Calculated properties

At the scalar-relativistic r²SCAN level, an isolated F⁰–Sb⁰ atom pair (lowest state found, repulsive part of V(R), classical collision of moving F with stationary Sb, lab-frame projectile energy) (remark: not checked against measurements) shows a nuclear stopping cross section (at 116 eV) of 87.6 eV Å², a nuclear stopping cross section (at 347 eV) of 158 eV Å², a nuclear stopping cross section (at 1156 eV) of 259 eV Å² and a nuclear stopping cross section (at 3468 eV) of 360 eV Å².